With r²SCAN+rVV10, we obtain for the reaction Hf(MeCp)2Me2 → C14H19Hf* + H* (by C-H scission; Hf(MeCp)2Me2 = dimethylbis(methylcyclopentadienyl)hafnium) at a full inhibitor layer of bis(dimethylamino)dimethylsilane (bound by SiMe2(NMe2)2 → SiC4H12N* + C2H6N*; 1.3 per nm²) on bare tungsten(110) (supercell area of 1.48 nm²) (remark: the inhibitors move aside, over an unknown barrier) a reacting C-H distance at the transition state of 1.46 Å, a reacting H-W distance at the transition state of 2.25 Å and a reacting C-W distance at the transition state of 2.35 Å.
With r²SCAN+rVV10, we obtain for the reaction Ru(EtCp)2 → C14H17Ru* + H* (by C-H scission; Ru(EtCp)2 = bis(ethylcyclopentadienyl)ruthenium) at a full inhibitor layer of benzoic acid (bound by PhCOOH → C7H5O2* + ½ H2; 1.9 per nm²) on bare ruthenium(0001) (supercell area of 1.57 nm²) (remark: the inhibitors move aside, over an unknown barrier) a reacting C-H distance at the transition state of 1.61 Å, a reacting H-Ru distance at the transition state of 1.68 Å and a reacting C-Ru distance at the transition state of 2.22 Å.
Calculations on the reaction Hf(NMe2)4 → C8H23HfN4* + H* (by C-H scission; Hf(NMe2)4 = tetrakis(dimethylamido)hafnium) at a full inhibitor layer of butanoic acid (bound by nPrCOOH → C4H7O2* + ½ H2; 6.1 per nm²), less one molecule per cell, on bare copper(111) (supercell area of 1.48 nm²) with r²SCAN+rVV10 (remark: an unconfirmed saddle; the inhibitors move aside, over an unknown barrier) yield a reacting C-H distance at the transition state of 1.81 Å, a reacting H-Cu distance at the transition state of 1.91 Å and a reacting C-Cu distance at the transition state of 3.25 Å.